DFT results

r2SCAN predicts that Cu substituting for Si at the coincidence interface of tetragonal MoSi2(110) with Si-terminated 3C-SiC(111) (one solute atom per 0.71 nm², matched at 4:9 surface cells, rotated by 0.1°, SiC strained by -2% and -2.3%) (remark: this method missed its lab check; an idealized interface, with no sites tried inside the SiC) has a Rice-Wang change in the work of separation per solute atom (negative if embrittling) (solute on the MoSi2 fracture surface) of -0.61 eV and a change in the work of separation per area (solute on the MoSi2 fracture surface) of -0.14 J/m².